Calculated properties

Calculations on AsCrO₆Tl (space group C2, no. 5) with r2SCAN yield an absolute difference between majority- and minority-spin VBM energies of 1.22 eV and an energy separation between the spin-up and spin-down conduction band minima of 0.38 eV.
With r2SCAN+U, we obtain for Br₃CeK (space group C2/m, no. 12) an absolute difference between majority- and minority-spin VBM energies of 3.27 eV and an energy separation between the spin-up and spin-down conduction band minima of 0.03 eV.
With r2SCAN+U, we obtain for Br₈In₂SrU (space group P-1, no. 2) an absolute difference between majority- and minority-spin VBM energies of 0.01 eV and an energy separation between the spin-up and spin-down conduction band minima of 0.99 eV.
With r2SCAN+U, we obtain for Br₆Cs₂PuRb (space group P2₁/c, no. 14) an absolute difference between majority- and minority-spin VBM energies of 1.20 eV and an energy separation between the spin-up and spin-down conduction band minima of 1.71 eV.
Calculations on AgCl₆RbRu (space group C2, no. 5) with r2SCAN+rVV10 yield an absolute difference between majority- and minority-spin VBM energies of 0.32 eV and an energy separation between the spin-up and spin-down conduction band minima of 1.42 eV.
With r2SCAN+U, we obtain for Li₂O₈P₂W (space group P2₁/c, no. 14) an absolute difference between majority- and minority-spin VBM energies of 1.53 eV and an energy separation between the spin-up and spin-down conduction band minima of 0.99 eV.
With r2SCAN+U, we obtain for Rb2PuO2Br4 (space group C2/m) an absolute difference between majority- and minority-spin VBM energies of 0.12 eV and an energy separation between the spin-up and spin-down conduction band minima of 0.33 eV.